We ran mBEEF on NbCo (space group #51) and found that its cell volume per atom is 13.6 Å^3/atom.
We ran HSE06 on Ni₆BSn₂ (space group #225) (remark: without LO-TO splitting) and found that its highest Γ-point phonon frequency is 628 cm-1.